Simulation summary

At the RPBE on r2SCAN geometries level, a vanadium atom occupying a molybdenum lattice site in tetragonal Mo2N [I4_1/amd] (remark: not checked against measurements; the host's order may not be its lowest; the perfect host can distort, which makes this less sure) shows a V impurity formation energy, referenced to bulk V and bulk Mo of -1.07 eV.
At the hybrid DFT (HSE06) level, an osmium atom occupying an aluminum lattice site in alpha-Al2O3 (charge +1, spin 1, about C1 symmetry, nucleus: O with 3 Al at 1.88 to 2.07 Å and 1 Os at 2.00 Å, 2.0 Å from the atom with the most spin) (remark: not fully relaxed) shows a ¹⁷O HFC principal value Aii (lowest in magnitude) of 0.46 MHz, a principal component of A(¹⁷O) with the second-largest magnitude of 1.89 MHz, a ¹⁷O A-tensor eigenvalue of largest magnitude of -11.7 MHz and a core-polarization contribution to the ¹⁷O isotropic hyperfine coupling constant of 2.43 MHz.
At the hybrid DFT (HSE06) level, a defect pair of a sulfur atom occupying a nitrogen lattice site and a beryllium atom occupying an aluminum lattice site in wurtzite AlN (charge +1, spin 1/2, about Cs symmetry, nucleus: S with 1 Be at 2.04 Å and 3 Al at 2.21 to 2.30 Å, part of the defect, 3.11 Å from the atom with the most spin) shows a ³³S nuclear quadrupole coupling constant of -2.39 MHz, a quadrupolar asymmetry parameter ηQ of 0.89, a Voronoi spin population of the atom of 0.035 electrons, a s-orbital spin population in the atom's PAW sphere of 0.002 electrons, a p-orbital spin population in the atom's PAW sphere of 0.025 electrons and a d-orbital spin population in the atom's PAW sphere of 0.001 electrons.
According to DFT (r2SCAN), an O atom (bonded to 2 In and 1 Ga at 1.81 to 2.22 Å) in In-Ga-Zn oxide (amorphous, 4:1:1 metal atomic ratio) (quenched sample no. 5, free of defects) (remark: such values missed their lab check; a learned potential made the glass) has a ¹⁷O quadrupole coupling C_Q (eQV_zz/h) of 4.42 MHz and a ηQ of 0.77.
At the harmonic transition-state theory on RPBE//rev-vdW-DF2 level, the reaction CH3OH* → CH2OH* + H* on Ir(111) precovered with 1.9 (MeCp) per nm² (1.61 nm² cell) (remark: any barrier to entering the layer is left out) shows a log₁₀ of the reaction probability per gas-surface collision at 300 °C, without blocking by the layer of -12.7.
At the HSE06 on r2SCAN geometries level, Be on Ga's site at the As core of the perfect 60° dislocation in GaAs [F-43m] (Burgers vector 1/2⟨110⟩, line along ⟨110⟩, glide plane (111), core structure: glide set, with a 5/7 ring and a single period, one defect per 16.0 Å of line) (remark: the same calculation in r2SCAN missed its lab check in Si; includes the potential of a charged line, which depends on the cell) shows a dislocation binding energy for a Fermi level 0.17 eV above the valence band maximum, positive if attractive of 0.92 eV and a dislocation binding energy for a Fermi level 1.08 eV above the valence band maximum, positive if attractive of 0.06 eV.
At the ωB97M-V/SMD//B3LYP-D4 level, the aqueous cleavage of the Al-N bond of Al(OH)2(H2O)-NHAl(OH)2(H2O) (a cluster model of AlN) by NH3 (3 further explicit waters, etchant at 1 mol/L, a path on which the metal first binds the new group) (remark: this method missed its lab check; the metal has fewer neighbors than in many solids, so may react far more easily than its film; the metal may hold too few waters; ωB97M-V's barriers on metals are below measured ones; forms with a further bridge, which can be much lower, were left out) shows an in vacuo electronic energy contribution to the free energy of activation at 25 °C of 6.3 kJ mol⁻¹, a solvation part of ΔG_act (continuum model, T = 25 °C) of 56.2 kJ mol⁻¹, a ZPE contribution to ΔG‡ at 25 °C of -4.6 kJ mol⁻¹ and a ΔG‡ − ΔH‡ at 25 °C (entropic term, −TΔS‡) of 4.3 kJ mol⁻¹.
At the DFT (r2SCAN) level, a Ga atom (bonded to 4 O; 3.53 Å from the defect) at an O vacancy holding one H (charge +1; as H on metal; the missing O was bonded to 1 Ga and 3 Zn; nearest metals Zn at 1.8 Å, Zn at 2.0 Å, Zn at 2.3 Å, Ga at 2.9 Å and Zn at 3.4 Å) in In-Ga-Zn oxide (amorphous, 2:1:3 metal atomic ratio) (remark: not checked against measurements; a learned potential made the glass; without the cell's charged background, about 0.2 eV higher per unit of positive charge; with the core hole its sign may differ) shows an initial-state ΔBE(Ga 1s) vs. the Ga mean in the defect-free film of -0.29 eV and a defect-induced initial-state shift in the Ga 1s binding energy of the same atom of -0.09 eV.
At the DFT (r2SCAN) level, CdSe:In (wurtzite, P6₃mc) with In replacing 1.39% of the Cd atoms (2.4×10²⁰ cm⁻³) (host at its undoped r2SCAN+rVV10 lattice constants, with regularly spaced neutral dopants) (remark: not checked against measurements) shows a mean stress-free linear lattice strain of 0.089 %, a strain along the c axis if the cell were allowed to relax of 0.139 %, an eigenstrain perpendicular to the c axis of 0.063 %, a dopant-induced linear strain normalized to dopant density of 3.63 Å^3 and a computed band gap change due to dopant-induced lattice strain alone of -0.008 eV.
At the DFT (r2SCAN) level, an O atom (bonded to 2 Ga and 1 Zn; 3.31 Å from the defect) at an O vacancy (charge 0; the missing O was bonded to 1 Ga and 3 Zn; nearest metals Ga at 1.6 Å, Zn at 1.7 Å, Zn at 2.6 Å, Zn at 2.8 Å and Ga at 3.2 Å) in amorphous Ga-Zn-O with Ga:Zn = 1:5 (remark: not checked against measurements; a learned potential made the glass; with the core hole its sign may differ) shows an initial-state ΔBE(O 1s) vs. the O mean in the defect-free film of 0.34 eV and a defect-induced initial-state shift in the O 1s binding energy of the same atom of 0.04 eV.
At the G0W0@ωB97X-D3(BJ)//ωB97X-D3(BJ) level, gaseous SiCl2(NMe2) (name: dichloro(dimethylamido)silicon) (remark: not checked against measurements) shows an ionisation energy of occupied level 13, counted from the highest, degenerate levels grouped of 14.5 eV, an ionisation energy of occupied level 14, counted from the highest, degenerate levels grouped of 15.8 eV, an ionisation energy of occupied level 15, counted from the highest, degenerate levels grouped of 16.0 eV, an ionisation energy of occupied level 16, counted from the highest, degenerate levels grouped of 16.2 eV, an ionisation energy of occupied level 17, counted from the highest, degenerate levels grouped of 17.7 eV and an ionisation energy of occupied level 18, counted from the highest, degenerate levels grouped of 21.3 eV.
According to DFT (LDA), Y-substituted wurtzite AlN (8.33% cation-site substitution) (Al44Y4N48 SQS (one configuration), (0001) film strained biaxially by 0%, homogeneous +P to -P or reverse switching through the layered hexagonal structure) (remark: the same calculation in r2SCAN+rVV10 missed its lab check; real films switch at far lower fields) has an ideal coercive field from the steepest point of the switching energy profile, forward of 33.5 MV/cm and a backward intrinsic coercive field (maximum-slope estimate from the switching path) of 33.5 MV/cm.
According to r2SCAN molecular dynamics, one impact of a neutral 25 eV Xe atom on Si(100)-(2×1) surface with all dimers doubly occupied by Cl (one per dimer atom) (θi = 0°, b = 1.91 Å from Si at −1.2 Å and 0.14 Å from Si at −2.5 Å relative to the top, T_slab = 0 K) (remark: one trajectory, not a mean) has an end-of-run kinetic energy of the non-escaping atoms at t = 607 fs of 4.45 eV, a net potential energy gained by the end of the 607 fs simulation of 13.56 eV and an energy transferred to the surrounding solid, modelled by damping, over the full 607 fs trajectory of 6.88 eV.
At the r2SCAN on r2SCAN+rVV10 geometries level, a surface O atom (bonded to 3 Hf, and to Ni of the adsorbate; 1.2 Å below the adsorbate-free surface's top heavy atom) beside the adsorbed product of the step Ni(CO)4 → Ni(CO)3* + CO on hydroxylated monoclinic HfO2(-111), with 2.3 terminal OH and 2.3 bridging OH per nm² (coverage 0.76 per nm²) (remark: the product may have lower forms) shows a Bader charge on O in the ground state of -1.31 e and a q_Bader(O) with the core hole (hole charge included) of -0.82 e.
According to harmonic transition-state theory on r2SCAN+rVV10//rev-vdW-DF2, *CH3O → *HCHO + *H over Rh(100) (remark: the same calculation in rev-vdW-DF2 missed its lab check on barriers) has a log10 kf(200 °C) in s⁻¹ of 8.9, a log10 kf(300 °C) in s⁻¹ of 9.5, a log10 kf(400 °C) in s⁻¹ of 10.0 and a lg(k_rev/s⁻¹) at 300 °C, site-normalised, unit coverages of 4.3.
According to DFT-PBEsol, a single layer of In2Te3 adopting an α-In2Se3-type lattice (fixed-lattice uniform reversal) (remark: not checked against measurements; the gap closes away from the polar form, so it's sensitive to the k-mesh) has an Eb for polarization switching of 46.54 meV per 5-atom cell.